Calculations on AlIn₇N₄P₄ [P3m1] with PBEsol yield a bulk modulus of 89 GPa.
Calculations on Pd₈NbZr₃ [C2/m] with PBEsol (remark: doubtful) yield an a-axis lattice constant of 10.74 angstrom.